Calculated properties

When the aqueous conversion of [Cd(C6H5O7)(OH)(H2O)]²⁻ (roughly trigonal bipyramidal, singlet, ligand bound by 1 alcohol OH and 2 carboxyl O, protonated at coordinated alcohol O) to [Cd(C6H5O7)(OH)]²⁻ (tetrahedral, singlet, ligand bound by 1 alcohol OH and 2 carboxyl O, protonated at coordinated alcohol O) (balanced by liquid water; ligand, in any protonation state: citrate) is calculated with LC-ωPBE-D3(BJ)/SMD//B3LYP-D4 with no outer waters (remark: not checked against measurements), the standard-state Gibbs free energy change (25 °C) is -7.0 kJ mol⁻¹.